FeAuF$_{6}$ (iron gold fluoride) [No. 148]
functional: PBEsol
formation energy: -1.51 eV/atom

MgCd$_{2}$Zn$_{3}$S$_{6}$ (magnesium cadmium zinc sulfide) [No. 156]
functional: MACE-MPA-0 (machine-learned potential)
remark: without LO-TO splitting
highest zone-center phonon: 357 cm-1

SiSn$_{3}$Sr [No. 42]
functional: rVV10
remark: doubtful: it includes the strain energy of another functional's geometry
formation energy: -0.11 eV/atom

V$_{6}$Nb intermetallic [No. 148], in the Ta$_{6}$Nb lattice
functional: HSEsol
computed band gap: 0.00 eV

LiLuTe$_{2}$ (lithium lutetium telluride) [No. 166]
functional: PET-MAD-S 1.6 (machine-learned potential)
formation energy: -1.47 eV/atom

tin carbide [No. 136], +1% [001] uniaxial strain
functional: rev-vdW-DF2
volume: 17.1 Å³/atom

GeN$_{4}$Sc$_{2}$Zn [No. 82]
functional: HISS
computed smallest direct gap: 4.785 eV

PbZnSn$_{2}$Se$_{4}$ (lead zinc tin selenide) [No. 12]
functional: LDA
volume: 24.1 Å³/atom

Hg$_{2}$S$_{4}$Si [No. 82]
functional: LMBJ
hole mass (harmonic mean over directions): 1.104 m_e

In$_{2}$Ni$_{2}$Te (indium nickel telluride) [No. 187]
functional: r2SCAN
volume: 20.2 Å³/atom

MgCdZnS$_{3}$ (magnesium cadmium zinc sulfide) [No. 8]
functional: PBEsol
formation energy: -0.96 eV/atom

SSe$_{2}$Zn$_{3}$ [No. 71]
functional: HSE06
remark: doubtful: it includes the strain energy of another functional's geometry
formation energy: -0.57 eV/atom

ordered Ga$_{0.5}$Al$_{0.5}$As$_{0.5}$Sb$_{0.5}$ [No. 160]
functional: r2SCAN
formation energy: -0.32 eV/atom

SrMg$_{2}$Cu$_{2}$ intermetallic [No. 69]
functional: r2SCAN
computed band gap: 0.00 eV

NaCaCO3F [P-6m2]
functional: PBEsol
formation energy: -2.43 eV/atom

gallium tantalate [No. 65]
functional: PBEsol
long-wavelength refractive index (mean over directions): 2.270